Computed values

r2SCAN gives PdNiFe2 (P4/mmm) a net moment of 1.8 μB/atom.
r2SCAN predicts that Gd2SiB (Amm2) has a density of 7.45 g/cm³, an energy above competing phases of 143 meV/atom, a cohesive energy of 5.29 eV/atom and a states at Fermi level of 0.24 per eV per atom.
HSE06 predicts that NbTa3Tl2O11 (C222_1) has a calculated least direct gap of 2.70 eV.
ensemble Monte Carlo (on r²SCAN's valleys corrected by HSE06) gives α′-Ga2S3 (Cc) (bands: hse06, direction: fastest, kelvin: 600, field: 100, length: 50) a mean velocity of electrons over their first 50 nm at 100 kV/cm and 600 K of 0.88 10⁷ cm/s and an electron mobility along the field by Monte Carlo at 600 K of 120 cm²/(V s).